In3AsSb2 (Cmc21) by PBEsol => energy of formation -0.02 eV per atom
Hf2S3Te (C2/m), sheet, 2 layers by rev-vdW-DF2 => ionization potential 5.15 eV
Rh4Ni (Immm), (001) surface, 6.6 Å film by HSE06 (remark: doubtful) => net moment 1.32 μB per atom
Ga7Al3 (C2/m), (100) surface, 14.8 Å film by PBEsol => surface energy 0.81 J/m²
SnCo, (10-10) slab, ~10 Å thick, outermost Sn replaced by Si by PBEsol+SOC => work function 4.88 eV
ZnPbTe2 (P3m1) by rVV10 => lowest optical phonon at the zone centre (negative if imaginary) 16.38 cm⁻¹
In2ZnLaMg (I-4m2), Ag on the In site (AgIn), 1 out of 10 by r2SCAN => density of states within about 0.4 eV of the Fermi level 0.391 states/eV per atom
HfTa2MoC3 (R3m), Ti substituting for Ta (site 1 of 2), 1 in 8 by HSE06 => substitution energy -0.54 eV
WZnAl2 (I4/mmm) by LDA => density of states within about 0.4 eV of the Fermi level 0.108 states/eV per atom
Ti2Zr2C3N (R-3m), (11-20) surface plane, 7.9-Å-thick slab by r2SCAN => work function 3.48 eV
ordered Sn0.5Ge0.5O2 (Pmmm) by TPSS (remark: doubtful: it includes the strain energy of another functional's geometry) => energy of formation -1.66 eV per atom
MnVP2O8F2 (P-1), neutral F vacancy, 28-atom cell by PBEsol => net spin moment of the cell 9 μB, largest spin moment on one atom 3.257 μB
KTeOF3 (P21), V substituting for Te, 1 in 4 by PBEsol => net spin moment of the cell 1 μB, largest spin moment on one atom 0.737 μB
Sc2CS (P6_3/mmc) by SevenNet-l3i5 (machine-learned potential) => energy of formation -1.34 eV per atom
Al2MoNb3C2 (P3m1), vanadium on the Nb site (site 1 of 3), 1 out of 12 by rev-vdW-DF2 => density of states within about 0.4 eV of the Fermi level 0.421 states/eV per atom
Ag4SbSe4 (C2/m), (110) surface, 7.4 Å film by LDA => electron affinity 5.53 eV
H4Mn2P2SO9 (P1), dopants far apart by GW (G0W0 from r²SCAN) (remark: not the ground state; doubtful) => calculated widest gap near the Fermi level 2.654 eV
AlTa2C MAX phase (P6_3/mmc), Li on the Ta site (LiTa), 1 out of 16 by MS0 => density of states within about 0.4 eV of the Fermi level 0.290 states/eV per atom
Ba4SbBr5 (C2/m), (110) surface plane, 4.7-Å-thick slab by LDA => electron affinity 3.48 eV
InNiRbCl6 (P312), (11-20) surface plane, 12.7-Å-thick slab by PBEsol => surface energy 0.21 J/m²
Ga2PtMgSr (Imm2), (100) surface plane, 8.7-Å-thick slab by r2SCAN => mean distance to the nearest neighbour 2.668 Å, distance between the film's outermost nuclei 6.837 Å, shortest distance between two atoms 2.442 Å
WNbTa2S8 (P-6m2), neutral H interstitial (H_i), 36-atom simulation cell by r²SCAN+D3(BJ) => density of states within about 0.4 eV of the Fermi level 0.415 states/eV per atom
ScGe2 (scandium digermanide) (Cmcm), Al on the Ge site (AlGe) (next to 2 Ge and 6 Sc), 1 out of 36 by r2SCAN => substitution energy 0.47 eV
SnAuBa (P6_3/mmc), (11-20) surface plane, 4.7-Å-thick slab by PBEsol => work function 3.41 eV